First-principles data

AlCpCl2 adsorbed on Al-terminated NiAl(100); rev-vdW-DF2 (remark: an adsorbate's ring lies on the surface, and has nearly left its metal; some starts fell apart, so it may be short-lived); shortest Al_ads–Al_surf distance: 2.68 Å; shortest interfacial C–Al bond, adsorbate C to surface Al: 2.03 Å; shortest interfacial Cl–Al bond, adsorbate Cl to surface Al: 2.31 Å; Al–C bond length in the adsorbate: 2.00 Å; longest C–C bond in the adsorbed species: 1.57 Å; maximum Al–Cl bond distance in the adsorbate: 2.39 Å